First-principles data

formula	space group	case	functional	result
Sc$_4$CSe$_3$	Cmmm, #65	vanadium-for-Sc substitution (12-fold site), 1 in 16	r2SCAN+D3(BJ)-ATM	average DOS within approximately ±0.4 eV of the Fermi level 0.343 states/eV per atom; DOS spin polarization near E$_F$ -0.17 %; total magnetic moment per cell 1.901 Bohr magnetons; max. atomic spin moment m$_s$ 1.952 Bohr magnetons
V3TaNb2C6	P-1	-	EV93	average DOS within approximately ±0.4 eV of the Fermi level 0.451 states/eV per atom